monoclinic C12H8O2N4 in C2/m was studied in r2SCAN+rVV10, where its C11 equals 68.9 GPa, its C12 equals 0.1 GPa, its C13 equals 13.5 GPa, its C22 equals 26.7 GPa, its C23 equals 0.3 GPa and its C33 equals 43.9 GPa.
orthorhombic Ba2UTiTe7 in Pnma was studied in r2SCAN+rVV10, where its calculated electronic band gap equals 0.00 eV.
Within GW (G₀W₀@r2SCAN), tetragonal ordered Ba1.5Sr0.5CaMoO6 in P-4m2 is found to have a calculated electronic band gap of 3.88 eV.
ThPd6Hg in P4/mmm was studied in r2SCAN, where its per-atom electron population of the occupied Hg(5d) states equals 9.9 and its occupied Hg 5d band center relative to the Fermi level equals -7.17 eV.